DFT results

When In2Te3 (F-43m) is measured, the density is 5.8 g/cm³. In2Te3 (Immm) was studied in PBE+D3(BJ), where its density equals 6.794 g/cm³, its mean distance to the nearest neighbour equals 3.060 Å, its lattice constant a equals 4.376 Å, its lattice constant b equals 6.189 Å, its lattice constant c equals 22.11 Å and its shortest distance from In to another atom equals 3.007 Å.
SnWO5 (tin tungsten oxide) (#107) was studied in r²SCAN, where its density equals 4.871 g/cm³, its mean distance to the nearest neighbour equals 1.860 Å, its lattice constant a equals 5.297 Å, its lattice constant c equals 9.295 Å and its mean distance from the Sn site to its 5 nearest neighbours equals 1.985 Å.
Within PBE+D3(BJ), AlSbSeTe2 (#160) is found to have a density of 5.980 g/cm³, a mean distance to the nearest neighbour of 2.812 Å, a lattice constant a of 4.008 Å, a lattice constant c of 28.92 Å and a mean distance from the Al site to its 6 nearest neighbours of 2.737 Å.
Within r2SCAN+rVV10, HfOTe (P3m1) is found to have a density of 9.010 g/cm³, a mean distance to the nearest neighbour of 2.379 Å, a lattice constant a of 3.567 Å, a lattice constant c of 5.388 Å and a mean distance from the Hf site to its 6 nearest neighbours of 2.502 Å.